Q: What does r2SCAN+rVV10 give for calcium-doped wurtzite ZnO (25% of cation sites) (zero external stress, random alloy modelled by one Zn36Ca12O48 SQS) (remark: not checked against measurements)?
A: The longitudinal acoustic velocity along c (open circuit) is 5.95 km s⁻¹.

Q: What does PBEsol give for lanthanum-doped wurtzite GaN (33.3% of cation sites) (film orientation (0001), +2% biaxial strain, Ga32La16N48 simulation cell, one quasi-random structure) (remark: not checked against measurements)?
A: The longitudinal acoustic velocity along c (open circuit) is 5.15 km s⁻¹.

Q: What does LDA give for lutetium-doped wurtzite GaN (16.7% of cation sites) (zero external stress, random alloy modelled by one Ga40Lu8N48 SQS) (remark: not checked against measurements)?
A: The longitudinal acoustic velocity along c (open circuit) is 6.63 km s⁻¹.

Q: What does r2SCAN give for aluminum-doped wurtzite Ga0.75Sc0.25N (16.7% of cation sites) (zero external stress, random alloy modelled by one Ga28Sc12Al8N48 SQS) (remark: not checked against measurements)?
A: The longitudinal acoustic velocity along c (open circuit) is 7.67 km s⁻¹.